rVV10 predicts that Ge$_{3}$Cl$_{2}$Br$_{4}$ in P$\bar{3}$m1, No. 164 has a volume of 29 Å³/atom.